Calculated properties

Within rev-vdW-DF2//r2SCAN+rVV10, the removal of one surface atom as HfF4(g) on rearranged configuration of clean monoclinic HfO2(001) after F-for-O substitution (2.8 O nm⁻², 2 F per O) (1.05 nm² cell) (remark: not checked against measurements; an upper bound) is found to have an energy of removal at the most favourable site found, using surface ligands where any are needed of 5.93 eV.
The removal of one surface atom as NH3(g) on OH/H2O-terminated GaN(0001) (3:1, one ligand on every top Ga) after HCl adsorption at 3.8 nm⁻² (1.05 nm² cell) was studied in r2SCAN+rVV10 (remark: not checked against measurements; a rebuilt layer, which a real surface needn't reach; an upper bound; the polar slab has an unscreened field; the starting surface has a lower form), where its energy of removal at the most favourable site found, using surface ligands where any are needed equals 2.49 eV.
Within RPBE//r2SCAN+rVV10, the removal of one surface atom as SiH4(g) on H-terminated Si(110) (one H per top Si atom) with 1.6 H per nm² additionally adsorbed (1.25 nm² cell) (remark: not checked against measurements; a rebuilt layer, which a real surface needn't reach; an upper bound) is found to have an energy of removal at the most favourable site found, using surface ligands where any are needed of 1.58 eV.
Within rev-vdW-DF2//r2SCAN+rVV10, the removal of one surface atom as H2O(g) on initially pristine wurtzite ZnO(10-10) with HCl adsorbed at 8.9 nm⁻² (1.34 nm² cell) (remark: not checked against measurements; a rebuilt layer, which a real surface needn't reach; an upper bound) is found to have an energy of removal at the most favourable site found, using surface ligands where any are needed of 1.45 eV.
Within HSE06//r2SCAN+rVV10, the removal of one surface atom as TiF4(g) on hydroxyl-terminated anatase TiO2(001) (4.7 μ1-OH nm⁻²) after HF adsorption at 4.7 nm⁻² (1.28 nm² cell) (remark: not checked against measurements; a rebuilt layer, which a real surface needn't reach; an upper bound) is found to have an energy of removal at the most favourable site found, using surface ligands where any are needed of 2.74 eV.
The removal of one surface atom as H2O(g) on restructured amorphous Al2O3 surface bearing OH groups following uptake of 5.4 HF per nm² (1.11 nm² cell) was studied in rev-vdW-DF2//r2SCAN+rVV10 (remark: not checked against measurements; a rebuilt layer, which a real surface needn't reach; an upper bound; one patch of a glass that a learned potential made), where its energy of removal at the most favourable site found, using surface ligands where any are needed equals 0.96 eV.
Within r2SCAN+rVV10, the removal of one surface atom as AlBr(g) on aluminum (110) surface, bare before adsorption, with 13.3 × 10¹⁴ Br atoms/cm² adsorbed (0.90 nm² cell) (remark: not checked against measurements; a rebuilt layer, which a real surface needn't reach; an upper bound) is found to have an energy of removal at the most favourable site found, using surface ligands where any are needed of 2.72 eV.
The removal of one surface atom as Ni(g) on nickel (100) surface, bare before adsorption, with 12.5 × 10¹⁴ H atoms/cm² adsorbed (0.96 nm² cell) was studied in rev-vdW-DF2//r2SCAN+rVV10 (remark: not checked against measurements; an upper bound; its electronic state is in doubt), where its energy of removal at the most favourable site found, using surface ligands where any are needed equals 5.50 eV.
The removal of one surface atom as Ti(g) on initially bare TiN(100), after replacing 2.8 N per nm² by O (0.71 nm² cell) was studied in RPBE//r2SCAN+rVV10 (remark: not checked against measurements; an upper bound), where its energy of removal at the most favourable site found, using surface ligands where any are needed equals 6.84 eV.
Within RPBE//r2SCAN+rVV10, the removal of one surface atom as CuBr(g) on copper (110) surface, bare before adsorption, with 11.2 × 10¹⁴ Br atoms/cm² adsorbed (0.72 nm² cell) (remark: not checked against measurements; a rebuilt layer, which a real surface needn't reach; an upper bound) is found to have an energy of removal at the most favourable site found, using surface ligands where any are needed of 1.87 eV.
Within RPBE//r2SCAN+rVV10, the removal of one surface atom as ZrF4(g) on initially uncovered monoclinic-phase ZrO2 (-111) facet following adsorption of 6.8 HF per square nanometre (1.33 nm² cell) (remark: not checked against measurements; a rebuilt layer, which a real surface needn't reach; an upper bound) is found to have an energy of removal at the most favourable site found, using surface ligands where any are needed of 3.54 eV.
Within HSE06//r2SCAN+rVV10, the removal of one surface atom as InCl3(g) on (111)-oriented bixbyite In2O3 with 3.4 oxygen atoms per nm² of its clean surface exchanged for chlorine at 2 Cl per O (1.78 nm² cell) (remark: not checked against measurements; a rebuilt layer, which a real surface needn't reach; an upper bound) is found to have an energy of removal at the most favourable site found, using surface ligands where any are needed of 3.19 eV.